* trigonal PdNi2Au3Sn6(10-10) surface [P-3m1, trigonal], 10.7 Å film: PET-OMat-S (machine-learned potential) specific surface energy 0.65 J/m²
* cubic PtAg3(3 1 1) surface [Pm-3m, cubic], 3.6 Å film: EAM (force field) specific surface energy 1.53 J/m²
* tetragonal Hf2Au3(1 1 0) surface [P4/nmm, tetragonal], 9.9 Å film: r2SCAN specific surface energy 1.44 J/m²
* tetragonal Sc4IrBi2(1 0 0) surface [I4/mcm, tetragonal], 11.0 Å film: HSE06 (remark: doubtful: it includes the strain energy of another functional's geometry) specific surface energy 1.10 J/m²